Simulation summary

Formula	Case	Theory	Remark	Energy of the electron-impact ionisation cross-section maximum [eV]
gaseous SiH2(py)	name: dihydrido(pyridine)silicon	binary-encounter-Bethe (BEB) theory on G0W0 levels//ωB97X-D3(BJ)	not checked against measurements	66
gaseous Sn(allyl)2	name: bis(allyl)tin	binary-encounter-Bethe (BEB) theory on G0W0 levels//ωB97X-D3(BJ)	not checked against measurements	64
gaseous AlMe2(NEtMe)	name: (ethylmethylamido)dimethylaluminium	binary-encounter-Bethe (BEB) theory on G0W0 levels//ωB97X-D3(BJ)	not checked against measurements	70
gaseous SiH2(AsH3)	name: (arsine)dihydridosilicon	binary-encounter-Bethe (BEB) theory on G0W0 levels//ωB97X-D3(BJ)	not checked against measurements	53